Computed values

Crystal & Symmetry & System & Theory & Remark & Result \\
\hline
a-In–Ga–Zn–O with cation ratio In:Ga:Zn = 1:3:2 & - & O atom (neighbours Ga at 1.84 Å (which has 4 O), Ga at 2.08 Å (5 O), In at 2.18 Å (6 O)), pristine structure from quench run 6, 1 eV line broadening, absolute energy scale set by the measured peak of ZnO & r2SCAN with a full core hole & not checked against measurements; a learned potential made the glass & peak cross-section of the O K-edge absorption (1st of 2 peaks) 1.22 Mb; peak cross-section of the O K-edge absorption (2nd of 2 peaks) 0.67 Mb \\
the reaction TiCpCl3* → Ti(cyclo[CCHCHCHCH])Cl3* + H* on Al-terminated γ-TiAl(110) precovered with 3.7 CH3CH(CH2)CH3 per nm² & - & 1.37 nm² cell & harmonic transition-state theory on RPBE//rev-vdW-DF2 & the surface itself rearranges; may include the slab's own magnetism; the layer rearranges into a higher form than its reference, and a lower one may exist; may include a further rebuilding of the surface; may be too fast, as any rise to the separated fragments isn't counted & log10 of the reaction probability per collision from the gas (300 °C, if the layer doesn't block it) -41.2 \\
a single Y adatom on Cu(100) & - & - & r2SCAN+rVV10 & this method missed its lab check on barriers & hopping diffusion barrier in the easiest direction 0.273 eV \\
α-quartz SiO$_2$ & - & gallium substitutional on silicon adjacent to a gallium substitutional on silicon, lowest-energy structure taken separately for each charge & HSE06 & the pair may not be bound; not checked against measurements & change in formation energy at a hydrostatic volume change of -1.5% (charge -2, Fermi level at the valence band top) 51 meV; change in formation energy at a hydrostatic volume change of +1.5% (charge -2, Fermi level at the valence band top) -50 meV; change in formation energy at -2% biaxial strain in the (001) plane (charge -2, Fermi level at the valence band top) 156 meV; change in formation energy at +2% biaxial strain in the (001) plane (charge -2, Fermi level at the valence band top) -176 meV; change in formation energy at -1% strain under uniaxial stress along [100] in the most favourable orientation (charge -2, Fermi level at the valence band top) 27 meV; change in formation energy at +1% strain under uniaxial stress along [100] in the most favourable orientation (charge -2, Fermi level at the valence band top) -78 meV \\
gas-phase dissociative ionization e⁻ + SnMe3(NMe2) → SnMe2(NMe2) + CH3⁺ + 2 e⁻ & - & - & CCSD(T)//ωB97X-D3(BJ) & not checked against measurements & thermochemical threshold energy at 0 K 12.65 eV \\
2H-AlN & - & gallium substitutional on aluminum adjacent to a missing nitrogen atom, charge 0, spin 1/2, about C1 symmetry, nucleus: N with 3 Al at 1.86 to 1.88 Å and 1 Ga at 1.97 Å, 1.97 Å from the atom with the most spin & r2SCAN on HSE06 geometries & in a test radical the isotropic part was over 25% off the all-electron value & isotropic ¹⁴N hyperfine coupling a 20.1 MHz; axial ¹⁴N hyperfine coupling b (A∥ = a + 2b) 2.46 MHz \\
adsorbate-free Ru (0001) facet & - & N atom (bonded to 2 H and C, and to Ru of the surface) of intact adsorbed (3-aminopropyl)triethoxysilane, coverage 0.63 × 10¹⁴ cm⁻² & r2SCAN on r2SCAN+rVV10 geometries & - & Bader charge of N (ground state) -1.18 e; Bader charge of N (with the core hole, counting its charge) -1.30 e; adsorbate's gain of Bader electrons with the core hole (which overstates the charge transfer) 0.54 \\
Si(100)-(2×1):Cl with one Cl per dimer atom & - & etch step (*O)2(*SiCl)SiCl → the surface without it + SiCl2(g) (SiCl2 leaving, with its neighbour's Cl; O inserted in two of its back bonds), lateral cell size: 1.18 nm² & HSE06-D3(BJ)//r2SCAN+rVV10 & r2SCAN+rVV10 missed its lab check on barriers; a spin crossing wasn't calculated; for the first to leave a perfect terrace; its electronic state is in doubt; other bonds change too; the products lie above the transition state; the saddle covers only part of the step & activation barrier 3.12 eV \\
gaseous TaMe & - & name: methyltantalum & binary-encounter-Bethe (BEB) theory on G0W0 levels//ωB97X-D3(BJ) & not checked against measurements & total electron-impact ionization cross section at 50 eV 11.1 Å²; total electron-impact ionization cross section at 70 eV 10.9 Å²; total electron-impact ionization cross section at 100 eV 10.1 Å²; total electron-impact ionization cross section at 200 eV 7.51 Å²; total electron-impact ionization cross section at 500 eV 4.23 Å²; total electron-impact ionization cross section at 1000 eV 2.52 Å² \\
Ge(100)-(2×1) whose dimer atoms each bear one H, after 3.1 O per nm² have adsorbed & - & reaction H2O(g) → O(surface) + H2(g), in-plane supercell area: 1.28 nm2 & (RPA+rSE)@PBEsol//r2SCAN+rVV10 & r2SCAN+rVV10 missed its lab check on metals; a rebuilt layer, which a real surface needn't reach & mean reaction energy (from zero up to this coverage) -0.39 eV \\
vapor-phase ligand metathesis of IrH$_3$F$_3$ with SiH$_4$ giving IrH$_4$F$_2$ and SiH$_3$F & - & - & ωB97X-D3(BJ) & a species has a lower, rearranged form; a species is a high-lying quartet, not what would really form & Ir-F distance (reacting bond in the first reactant) 1.91 Å; Ir-F Mayer bond order (reacting bond in the first reactant) 0.81; Hirshfeld charge on the Ir in the first reactant 0.54 e \\
α-Al$_2$O$_3$ & R$\bar{3}$c & fluorine substitutional on oxygen adjacent to a zinc substitutional on aluminum, charge +1, spin 1/2, about C1 symmetry, nucleus: F with 2 Al at 1.89 to 1.96 Å, part of the defect, 2.72 Å from the atom with the most spin & DD-PBE0 on HSE06 geometries & - & isotropic ¹⁹F hyperfine coupling a -13.5 MHz; axial ¹⁹F hyperfine coupling b (A∥ = a + 2b) 2.28 MHz; net spin on the atom (in its Voronoi cell) -0.002 electrons \\
ordered Hf$_{0.5}$Zr$_{0.5}$O$_2$ & P$\bar{1}$ & cobalt interstitial, chemically ordered alloy, elemental reservoirs (Δμ$_i$ = 0 for all species) & rev-vdW-DF2 with HSE06 band edges & a lower state may be missing; not checked against measurements & formation energy with Fermi level in mid gap 2.21 eV; most stable charge with Fermi level in mid gap 2 e \\
Ni(CH2CHCH)Cp adsorbed on Al-terminated NiAl(100) & - & - & rev-vdW-DF2 & - & shortest bond from adsorbate Ni to surface Al 2.32 Å; shortest bond from adsorbate Ni to surface Ni 2.76 Å; shortest bond from adsorbate C to surface Al 1.97 Å; longest C-C bond length within the adsorbate 1.57 Å; longest Ni-C bond length within the adsorbate 2.33 Å \\
non-crystalline Ga-Zn oxide of metal composition Ga:Zn = 5:1 & - & Ga atom (bonded to 5 O; 3.98 Å from the defect) at an O vacancy (charge +2; the missing O was bonded to 2 Ga and 1 Zn; nearest metals Zn at 2.2 Å, Ga at 2.4 Å, Ga at 2.9 Å, Zn at 3.3 Å and Ga at 3.3 Å) & LAK on r2SCAN geometries & such values missed their lab check; a learned potential made the glass; includes a lasting rearrangement of the glass & quadrupole coupling C_Q of ⁷¹Ga 7.4 MHz \\
zircon-type HfSiO$_4$ & - & phosphorus substitutional on silicon adjacent to a titanium substitutional on hafnium, charge 0, spin 1/2, about C2v symmetry, nucleus: Ti with 8 O at 2.08 to 2.63 Å, part of the defect and with the most spin & r2SCAN on HSE06 geometries & transition-metal guests' couplings missed their lab check; much of the isotropic part may be the PAW potential's error; the orbital term is left out, and may be large; in a test radical the isotropic part was over 25% off the all-electron value & isotropic ⁴⁷Ti hyperfine coupling a 29.9 MHz \\
rhombohedral ZnInGaO$_4$ & R3m & strontium substitutional on indium, ordered approximant, -1 charged defect, excl. free-carrier scattering, directional avg. & PBEsol (partly with r2SCAN force constants) + T-matrix and Boltzmann transport & the same calculation in r2SCAN missed its lab check on dopants that give free carriers; the defect's scattering is probably a little low; the real, disordered material conducts heat much less well & lattice thermal conductivity at 300 K (1e17 defects/cm³) 22.7 W/(m K); lattice thermal conductivity at 300 K (1e18 defects/cm³) 22.7 W/(m K); lattice thermal conductivity at 300 K (1e19 defects/cm³) 22.6 W/(m K); lattice thermal conductivity at 300 K (1e20 defects/cm³) 21.3 W/(m K); lattice thermal conductivity at 300 K (1e21 defects/cm³) 15.8 W/(m K) \\
hydroxylated (001) surface of anatase TiO$_2$ with 4.7 terminal OH groups per nm² & - & C atom (bonded to 3 H and N; 2.0 Å above the adsorbate-free surface's top heavy atom; one of 2 alike) of intact adsorbed HfCp(NMe2)3, coverage 0.78 × 10¹⁴ cm⁻² & r2SCAN+rVV10 & the real surface's full reconstruction is left out; at best metastable, as a reacted form is lower & shortest bond length C-H 1.09 Å; longest bond length C-H 1.10 Å; bond length C-N 1.45 Å \\
non-crystalline In-Zn oxide of metal composition In:Zn = 1:2 & - & O atom (of a hydroxyl; neighbours Zn at 1.99 Å (which has 4 O), Zn at 2.03 Å (4 O), Zn at 2.12 Å (6 O); H at 0.986 Å; 0.99 Å from the defect) at interstitial H (charge +1; as a hydroxyl; nearest metals Zn at 2.3 Å, Zn at 2.4 Å, In at 2.5 Å, Zn at 2.5 Å and Zn at 2.6 Å), 1 eV smearing, energy calibration from the experimental ZnO peak position & r2SCAN with half a core hole & not checked against measurements; a learned potential made the glass & peak cross-section of the O K-edge absorption (the only peak) 1.65 Mb \\
β-Ga$_2$O$_3$ & C2/m & carbon substitutional on oxygen adjacent to a missing oxygen atom, 3-fold Ga-coordinated O site (mean distance 1.91 Å) and 4-fold Ga-coordinated O site (mean distance 2.01 Å), total magnetic moment 1 μB for q = +1 and 0 μB for q = 0, metastable configuration for q = 0 & HSE06 & one charge is never the lowest (negative U); such values missed their lab check & relaxation energy (charge +1, from the geometry of charge 0) 1.52 eV; Huang Rhys factor (charge +1, from the geometry of charge 0) 49; effective phonon energy (charge +1, along the +1/0 configuration coordinate) 27 meV; relaxation energy (charge 0, from the geometry of charge +1) 1.08 eV; Huang Rhys factor (charge 0, from the geometry of charge +1) 36; effective phonon energy (charge 0, along the +1/0 configuration coordinate) 24 meV \\
Ni3Sn4 & C2/m & - & r2SCAN with spin–orbit coupling + Boltzmann transport & the same calculation in r2SCAN missed its lab check & phonon-limited resistivity at 295 K (xx, along a) 21.2 μΩ cm; phonon-limited resistivity at 295 K (yy, along b) 9.47 μΩ cm; phonon-limited resistivity at 295 K (zz) 17.6 μΩ cm; phonon-limited resistivity at 295 K (xz) 6.53 μΩ cm; phonon-limited resistivity at 295 K (averaged over directions) 13.5 μΩ cm \\
non-crystalline Ga-Zn oxide of metal composition Ga:Zn = 2:1 & - & O atom (neighbours Ga at 1.89 Å (which has 4 O), Ga at 1.95 Å (5 O), Ga at 1.98 Å (5 O); 3.2 Å from the defect) at an O vacancy holding one H (charge 0; as H on metal; the missing O was bonded to 2 Ga and 1 Zn; nearest metals Zn at 1.7 Å, Ga at 1.8 Å, Ga at 2.2 Å, Zn at 3.8 Å and Zn at 3.8 Å) & HSE06 on r2SCAN geometries & a learned potential made the glass; the structure isn't a minimum in HSE06; it may ionize in a larger cell; this form is never the stable one in HSE06 & net s spin on the atom (in its PAW sphere) 0.009 electrons; net p spin on the atom (in its PAW sphere) 0.054 electrons \\
Si0.5Ge0.5(100)-(2×1), with one H on each dimer atom, then modified (H replaced by Cl: 4.9 per nm²) & - & recoil ejection of Cl from the surface, kick along the outward normal to the Cl atom, which has 1 Cl-Ge bond to the surface and is outermost, 1.22 nm² cell at 0 K & RPBE on r2SCAN geometries & not checked against measurements & frozen-atom removal energy (to take neutral Cl far away with every atom frozen) 3.30 eV \\
CF$_2$ on OH/H-terminated GaN(10$\bar{1}$0), one OH per top Ga and one H per top N & - & not dissociated, surface concentration 1.01E14 cm-2 & ωB97M-V//r2SCAN+rVV10 & not checked against measurements; at best metastable, as a reacted form is lower in r2SCAN+rVV10; a bond of the surface opens & adsorption energy (negative if bound) -0.87 eV \\
bixbyite In$_2$O$_3$ & - & molybdenum substitutional on indium adjacent to a silicon substitutional on indium, charge +2, spin 1, on the In site with 6 O at a mean 2.19 Å and the In site with 6 O at a mean 2.19 Å, about C1 symmetry, nucleus: In with 6 O at 2.16 to 2.33 Å, 3.41 Å from the atom with the most spin & HSE06 & the isotropic part lacks core polarization & isotropic ¹¹⁵In hyperfine coupling a 80.5 MHz; axial ¹¹⁵In hyperfine coupling b (A∥ = a + 2b) 1.32 MHz \\
oxidation of the Ge–Si bond in the SiGe cluster model GeH(SiH$_3$)$_2$-SiH$_3$ by ClO⁻ in water & - & 3 extra explicit H2O, [etchant] = 1 M, multistep oxidation pathway & ωB97M-V/C-PCM//B3LYP-D4 & this method missed its lab check & Gibbs energy of the reactant complex relative to the separated reactants (25 °C) 36.6 kJ/mol; Gibbs energy of the first transition state relative to the separated reactants (Si-O forms, 25 °C) 40.7 kJ/mol; Gibbs energy of the intermediate relative to the separated reactants (with the bond whole, 25 °C) 37.8 kJ/mol; Gibbs energy of the second transition state relative to the separated reactants (Ge-O forms, Ge-Si breaks and O-Cl breaks, 25 °C) 50.8 kJ/mol; Gibbs energy of the product complex relative to the separated reactants (25 °C) -382.8 kJ/mol \\
hydroxylated monoclinic HfO$_2$($\bar{1}$11) slab carrying 2.3 bridging and 2.3 terminal OH groups per square nanometer & - & band of the bend of OH bonded to Hf (one mode per cell) at the reacting site before the step O-H* + Ru(EtCp)(dmpd) → O-Ru(EtCp)* + Hdmpd (dmpd = 2,4-dimethylpentadienyl), slab model with a cell area of 1.3 nm² & r2SCAN+rVV10 & such values missed their lab check in r2SCAN+rVV10 & harmonic wavenumber 690 cm-1 \\
cyclo[CH2CH2CH2CHCH] adsorbed on Ir(100) & - & - & RPBE//rev-vdW-DF2 & the same calculation in rev-vdW-DF2 missed its lab check & adsorption energy (negative if bound) -0.53 eV; formation energy (against CH4(g) and H2(g)) 4.85 eV \\
GaAs (F-43m) with Ca replacing 3.12% of the Ga atoms (6.9×10²⁰ cm⁻³) & - & periodic neutral impurities, r2SCAN lattice of the undoped host, spin-orbit coupling neglected & TASK on r2SCAN geometries & the same calculation in HSE06 missed its lab check & calculated change in the band gap (undoped host with as many holes in jellium) 0.009 eV; rise of the absorption edge (undoped host with as many holes in jellium) 0.429 eV; optical effective mass (undoped host with as many holes in jellium) 0.402 m_e; unscreened plasma energy (undoped host with as many holes in jellium) 1.54 eV \\
W2C & P-31m & Ge migration by the vacancy mechanism, on W's site, paired with a vacancy of W, rich limits set by the pure elements or spontaneous vacancies, ignoring other compounds & PBEsol on r2SCAN geometries & the same calculation in r2SCAN missed its lab check; diffusion in real samples may be far faster & activation energy of diffusion with equilibrium vacancies (W-rich) 3.74 eV; activation energy of diffusion with equilibrium vacancies (C-rich) 3.64 eV \\
cubic CdTe & F$\bar{4}$3m & stretched along [211], otherwise unconstrained & r2SCAN & - & transverse strain (along [01-1], at 15% tensile strain) -4.7 %; transverse strain (along [01-1], at 17.5% tensile strain) -5.0 %; transverse strain (along [01-1], at 19% tensile strain) -5.0 %; transverse strain (along [01-1], at 20% tensile strain) -4.9 %; transverse strain (along [01-1], at 21.2% tensile strain) -4.8 %; transverse strain (along [01-1], at 22.5% tensile strain) -4.3 % \\
a-In–Ga–Zn–O with cation ratio In:Ga:Zn = 1:1:2 & - & Zn atom (bonded to 4 O; 3.72 Å from the defect) at an O vacancy holding one H (charge -1; as H on metal; the missing O was bonded to 2 Ga and 1 Zn; nearest metals Ga at 1.5 Å, Ga at 1.7 Å, Zn at 2.1 Å, Zn at 3.2 Å and Zn at 3.4 Å) & r2SCAN & such values missed their lab check; a learned potential made the glass; metals trap two of the electrons, and in HSE06 such forms are almost never as stable as charge +1 & quadrupole coupling C_Q of ⁶⁷Zn -13.9 MHz; field-gradient asymmetry η 0.28 \\